Computed values

Task: estimate the r2SCAN and HSE06 result for SrAgF4 (C2/m).
Answer: strongest infrared line 373 cm-1, strongest infrared line's intensity 308 km/mol, total infrared intensity 1244 km/mol and highest polar longitudinal frequency 484 cm-1

Task: estimate the r2SCAN+rVV10 and r2SCAN result for Rb₃Au₃Sb₂ (R-3m, No. 166).
Answer: strongest infrared line 156 cm-1, strongest infrared line's intensity 165 km/mol, total infrared intensity 430 km/mol and highest polar longitudinal frequency 195 cm-1

Q: What does DFT (r2SCAN) give for Ba₃YRhO₆ (R-3c, No. 167)?
A: The strongest infrared line is 386 cm-1, the strongest infrared line's intensity is 1872 km/mol, the total infrared intensity is 7110 km/mol and the highest polar longitudinal frequency is 562 cm-1.

Task: estimate the r2SCAN+U and HSE06 result for LaCr₃(BO₃)₄ (R32, No. 155).
Answer: strongest infrared line 1187 cm-1, strongest infrared line's intensity 7652 km/mol, total infrared intensity 21112 km/mol and highest polar longitudinal frequency 1451 cm-1

Task: estimate the DFT (r2SCAN) result for ZnAuF₅ (P-1, No. 2).
Answer: strongest infrared line 553 cm-1, strongest infrared line's intensity 407 km/mol, total infrared intensity 1424 km/mol and highest polar longitudinal frequency 644 cm-1

Task: estimate the DFT (r2SCAN) result for ZrTiO₄ (P1, No. 1).
Answer: strongest infrared line 384 cm-1, strongest infrared line's intensity 898 km/mol, total infrared intensity 9618 km/mol and highest polar longitudinal frequency 829 cm-1

Q: What does r2SCAN+rVV10 and r2SCAN give for Ag2SiSe3 (Cc)?
A: The strongest infrared line is 460 cm-1, the strongest infrared line's intensity is 320 km/mol, the total infrared intensity is 1157 km/mol and the highest polar longitudinal frequency is 479 cm-1.

Task: estimate the DFT (r2SCAN) result for monoclinic Ba₂BiTaO₆.
Answer: strongest infrared line 87 cm-1, strongest infrared line's intensity 2324 km/mol, total infrared intensity 16123 km/mol and highest polar longitudinal frequency 642 cm-1

Q: What does r2SCAN+rVV10 and r2SCAN give for VO(PO₄) (C2/m, No. 12)?
A: The strongest infrared line is 982 cm-1, the strongest infrared line's intensity is 2525 km/mol, the total infrared intensity is 9452 km/mol and the highest polar longitudinal frequency is 1191 cm-1.

Q: What does r2SCAN+U and HSE06 give for Ni₂PtF₈ (C2/m, No. 12)?
A: The strongest infrared line is 557 cm-1, the strongest infrared line's intensity is 638 km/mol, the total infrared intensity is 2494 km/mol and the highest polar longitudinal frequency is 654 cm-1.

Q: What does r2SCAN+U and HSE06 give for Co₃Sb₄O₆F₆ (R3, No. 146)?
A: The strongest infrared line is 712 cm-1, the strongest infrared line's intensity is 2379 km/mol, the total infrared intensity is 9020 km/mol and the highest polar longitudinal frequency is 769 cm-1.

Q: What does DFT (r2SCAN) give for BaCa₂(CO₃)₂F₂ (Cmcm, No. 63)?
A: The strongest infrared line is 1484 cm-1, the strongest infrared line's intensity is 2219 km/mol, the total infrared intensity is 6684 km/mol and the highest polar longitudinal frequency is 1567 cm-1.

Q: What does r2SCAN and PBEsol+U give for Nd4MnOSe6 (P63mc)?
A: The strongest infrared line is 381 cm-1, the strongest infrared line's intensity is 1431 km/mol, the total infrared intensity is 5660 km/mol and the highest polar longitudinal frequency is 406 cm-1.

Task: estimate the r2SCAN+U and HSE06 result for Fe(H₂PO₄)₃ (R-3c, No. 167).
Answer: strongest infrared line 3619 cm-1, strongest infrared line's intensity 3402 km/mol, total infrared intensity 16226 km/mol and highest polar longitudinal frequency 3642 cm-1

Q: What does r2SCAN+rVV10 and r2SCAN give for SrYCuTe₂Se (Cmcm, No. 63)?
A: The strongest infrared line is 147 cm-1, the strongest infrared line's intensity is 309 km/mol, the total infrared intensity is 1284 km/mol and the highest polar longitudinal frequency is 214 cm-1.

Q: What does r2SCAN and HSE06 give for YCu₂O₄ (I4₁/a, No. 88)?
A: The strongest infrared line is 499 cm-1, the strongest infrared line's intensity is 1060 km/mol, the total infrared intensity is 3423 km/mol and the highest polar longitudinal frequency is 648 cm-1.

Task: estimate the DFT (r2SCAN) result for SrTi(PO₄)₂ (C2/c, No. 15).
Answer: strongest infrared line 927 cm-1, strongest infrared line's intensity 2985 km/mol, total infrared intensity 14153 km/mol and highest polar longitudinal frequency 1194 cm-1

Task: estimate the r2SCAN and HSE06 result for YAu₂(SO₄)₄ (C2/m, No. 12).
Answer: strongest infrared line 1129 cm-1, strongest infrared line's intensity 4230 km/mol, total infrared intensity 17940 km/mol and highest polar longitudinal frequency 1285 cm-1

Q: What does DFT (r2SCAN) give for NbBO₄ (I4₁/amd, No. 141)?
A: The strongest infrared line is 819 cm-1, the strongest infrared line's intensity is 3316 km/mol, the total infrared intensity is 9206 km/mol and the highest polar longitudinal frequency is 1143 cm-1.

Q: What does DFT (r2SCAN) give for BaSrCaWO₆ (P-1, No. 2)?
A: The strongest infrared line is 585 cm-1, the strongest infrared line's intensity is 1193 km/mol, the total infrared intensity is 10349 km/mol and the highest polar longitudinal frequency is 734 cm-1.

Task: estimate the r2SCAN+rVV10 and r2SCAN result for Ba₂SrCaSe₄ (P2/m, No. 10).
Answer: strongest infrared line 123 cm-1, strongest infrared line's intensity 298 km/mol, total infrared intensity 1769 km/mol and highest polar longitudinal frequency 218 cm-1

Task: estimate the DFT (r2SCAN) result for RbF·H2O (Pnma).
Answer: strongest infrared line 3215 cm-1, strongest infrared line's intensity 2046 km/mol, total infrared intensity 3491 km/mol and highest polar longitudinal frequency 3339 cm-1

Q: What does DFT (r2SCAN) give for Ca₄Bi₆O₁₃ (Amm2, No. 38)?
A: The strongest infrared line is 354 cm-1, the strongest infrared line's intensity is 2274 km/mol, the total infrared intensity is 19544 km/mol and the highest polar longitudinal frequency is 715 cm-1.

Task: estimate the r2SCAN+rVV10 and r2SCAN result for Ba₂Ag₂Se₃ (C2/m, No. 12).
Answer: strongest infrared line 127 cm-1, strongest infrared line's intensity 250 km/mol, total infrared intensity 1095 km/mol and highest polar longitudinal frequency 182 cm-1

Q: What does DFT (r2SCAN) give for CaIn2SnO6 (R3)?
A: The strongest infrared line is 445 cm-1, the strongest infrared line's intensity is 2352 km/mol, the total infrared intensity is 6832 km/mol and the highest polar longitudinal frequency is 633 cm-1.

Q: What does DFT (r2SCAN) give for La₃BO₃N₂ (Pnma, No. 62)?
A: The strongest infrared line is 1125 cm-1, the strongest infrared line's intensity is 1863 km/mol, the total infrared intensity is 9978 km/mol and the highest polar longitudinal frequency is 1191 cm-1.

Q: What does DFT (r2SCAN) give for LaZnPO (P4/nmm, No. 129)?
A: The strongest infrared line is 307 cm-1, the strongest infrared line's intensity is 1235 km/mol, the total infrared intensity is 3607 km/mol and the highest polar longitudinal frequency is 547 cm-1.

Q: What does r2SCAN+U and HSE06 give for ZnFe2(AsO4)2(OH)2 (P21/c)?
A: The strongest infrared line is 3492 cm-1, the strongest infrared line's intensity is 1953 km/mol, the total infrared intensity is 13778 km/mol and the highest polar longitudinal frequency is 3513 cm-1.

Q: What does r2SCAN+rVV10 and r2SCAN give for BaGeSe2 (Pmc21)?
A: The strongest infrared line is 101 cm-1, the strongest infrared line's intensity is 402 km/mol, the total infrared intensity is 910 km/mol and the highest polar longitudinal frequency is 271 cm-1.

Task: estimate the r2SCAN and HSE06 result for Rb₂Na₂IrO₄ (P2₁/c, No. 14).
Answer: strongest infrared line 604 cm-1, strongest infrared line's intensity 1099 km/mol, total infrared intensity 3631 km/mol and highest polar longitudinal frequency 710 cm-1

Q: What does DFT (r2SCAN) give for Al2Ge2O7 (P21/c)?
A: The strongest infrared line is 545 cm-1, the strongest infrared line's intensity is 1482 km/mol, the total infrared intensity is 7695 km/mol and the highest polar longitudinal frequency is 1105 cm-1.

Task: estimate the r2SCAN and HSE06 result for AgP2O6 (Cmcm).
Answer: strongest infrared line 1183 cm-1, strongest infrared line's intensity 2604 km/mol, total infrared intensity 9574 km/mol and highest polar longitudinal frequency 1312 cm-1